We ran PET-MAD-S 1.6 (machine-learned potential) on MoIr₈ (I4/mmm, #139) and found that its formation energy is -0.14 eV/atom.
We ran GGA-PBEsol on CrTaC₂ (P4/mmm, #123) and found that its formation energy is -0.21 eV/atom.
When Hf2Ti2C3N (R-3m) is calculated with HSE (remark: doubtful: it includes the strain energy of another functional's geometry), the formation energy is -1.20 eV/atom.
We ran HSE on TiNiAg (I4mm) (remark: doubtful: it includes the strain energy of another functional's geometry) and found that its formation energy is -0.14 eV/atom.
We ran r²SCAN on B11 TiAu (P4/nmm) and found that its formation energy is -0.48 eV/atom.
We ran HSE on Y₃ScAl₄ (P4/mmm, #123) (remark: doubtful: it includes the strain energy of another functional's geometry) and found that its formation energy is -0.49 eV/atom.
When a sheet of CdMn2Br6 (P-31m) (1 layer) is calculated with rVV10, the formation energy is -0.97 eV/atom.
We ran PET-MAD-S 1.6 (machine-learned potential) on Y3LuSi4 (Cm) and found that its formation energy is -0.89 eV/atom.
We ran optPBE-vdW on Bi₂Si₃O₉ (P6₃/m, #176) and found that its formation energy is -2.43 eV/atom.
We ran HSE on CoGe (Pnma) (remark: doubtful: it includes the strain energy of another functional's geometry) and found that its formation energy is 0.06 eV/atom.
We ran HSE on ordered Sr₀.₂Ca₀.₈O (C2/m, #12) and found that its formation energy is -2.93 eV/atom.
We ran r²SCAN on TaCrP (P6̄2m, #189) and found that its formation energy is -0.64 eV/atom.